Calculated properties

Calculations on a single Co adatom on the Al(111) surface whose outermost layer is one-quarter Ag with transition-state theory on r2SCAN+rVV10 (remark: not checked against measurements; a lower site may have been missed; the adatom is metastable, as it's lower once it enters or rearranges the surface; functionals disagree on its spin; the added element's arrangement is assumed; the prefactor is assumed, and may be tenfold off) yield a Γex per path for adatom exchange with a surface atom at 25 °C of 49 s⁻¹, a Γex per path for adatom exchange with a surface atom at 100 °C of 7400 s⁻¹, a Γex per path for adatom exchange with a surface atom at 250 °C of 2.3e+06 s⁻¹ and a Γex per path for adatom exchange with a surface atom at 400 °C of 5.4e+07 s⁻¹.
With transition-state theory on PBEsol with r2SCAN+rVV10's prefactor, we obtain for a single W adatom on the Mo(110) surface whose outermost layer is one-quarter Au (remark: not checked against measurements; the adatom is metastable, as it's lower once it enters or rearranges the surface; the added element's arrangement is assumed; the prefactor is assumed, and may be tenfold off) a Γex per path for adatom exchange with a surface atom at 25 °C of 0.00057 s⁻¹, a Γex per path for adatom exchange with a surface atom at 100 °C of 0.78 s⁻¹, a Γex per path for adatom exchange with a surface atom at 250 °C of 3000 s⁻¹ and a Γex per path for adatom exchange with a surface atom at 400 °C of 280000 s⁻¹.
Calculations on a single Nb adatom on Au(111) with transition-state theory on r2SCAN+rVV10 (remark: this method missed its lab check on barriers; the adatom is metastable, as it's lower once it enters or rearranges the surface; the prefactor is assumed, and may be tenfold off) yield a Γex per path for adatom exchange with a surface atom at 25 °C of 1.8e+08 s⁻¹, a Γex per path for adatom exchange with a surface atom at 100 °C of 1.3e+09 s⁻¹, a Γex per path for adatom exchange with a surface atom at 250 °C of 1.3e+10 s⁻¹ and a Γex per path for adatom exchange with a surface atom at 400 °C of 4.4e+10 s⁻¹.
Calculations on a single adsorbed silver atom on (110)-oriented copper strained 3% in biaxial tension with transition-state theory on PBEsol with r2SCAN+rVV10's prefactor (remark: not checked against measurements; the prefactor is assumed, and may be tenfold off) yield a Γex per path for adatom exchange with a surface atom at 25 °C of 5300 s⁻¹, a Γex per path for adatom exchange with a surface atom at 100 °C of 270000 s⁻¹, a Γex per path for adatom exchange with a surface atom at 250 °C of 2.3e+07 s⁻¹ and a Γex per path for adatom exchange with a surface atom at 400 °C of 2.8e+08 s⁻¹.
With transition-state theory on PBEsol with r2SCAN+rVV10's prefactor, we obtain for a single Pd atom adsorbed on Ag(100) (remark: the same calculation in r2SCAN+rVV10 missed its lab check on barriers; the prefactor is assumed, and may be tenfold off) a Γex per path for adatom exchange with a surface atom at 25 °C of 22 s⁻¹, a Γex per path for adatom exchange with a surface atom at 100 °C of 3800 s⁻¹, a Γex per path for adatom exchange with a surface atom at 250 °C of 1.4e+06 s⁻¹ and a Γex per path for adatom exchange with a surface atom at 400 °C of 3.5e+07 s⁻¹.
Calculations on a single Co adatom on the Ru(0001) surface whose outermost layer is one-quarter Bi with transition-state theory on RPBE with PBEsol's prefactor (remark: not checked against measurements; the adatom is metastable, as it's lower once it enters or rearranges the surface; the clean slab's structure differs between functionals; the added element's arrangement is assumed; the prefactor is assumed, and may be tenfold off) yield a Γex per path for adatom exchange with a surface atom at 25 °C of 380 s⁻¹, a Γex per path for adatom exchange with a surface atom at 100 °C of 42000 s⁻¹, a Γex per path for adatom exchange with a surface atom at 250 °C of 8.8e+06 s⁻¹ and a Γex per path for adatom exchange with a surface atom at 400 °C of 1.7e+08 s⁻¹.
With transition-state theory on r2SCAN+rVV10 with PBEsol's prefactor, we obtain for a single Cr atom adsorbed on Pd(100) (remark: this method missed its lab check on barriers; the slab's magnetism may be an artefact; the prefactor is assumed, and may be tenfold off) a Γex per path for adatom exchange with a surface atom at 25 °C of 28 s⁻¹, a Γex per path for adatom exchange with a surface atom at 100 °C of 4900 s⁻¹, a Γex per path for adatom exchange with a surface atom at 250 °C of 1.8e+06 s⁻¹ and a Γex per path for adatom exchange with a surface atom at 400 °C of 4.8e+07 s⁻¹.
With transition-state theory on PBEsol with r2SCAN+rVV10's prefactor, we obtain for a single Hf adatom on Ir(100) (remark: the same calculation in r2SCAN+rVV10 missed its lab check on barriers; the prefactor is assumed, and may be tenfold off) a Γex per path for adatom exchange with a surface atom at 25 °C of 5e-19 s⁻¹, a Γex per path for adatom exchange with a surface atom at 100 °C of 7.1e-13 s⁻¹, a Γex per path for adatom exchange with a surface atom at 250 °C of 7.4e-06 s⁻¹ and a Γex per path for adatom exchange with a surface atom at 400 °C of 0.057 s⁻¹.